Computed values

Within PBEsol, La3Rh4Ge4 (Immm) is found to have a density of states within about 0.4 eV of the Fermi energy of 0.568 states/eV per atom.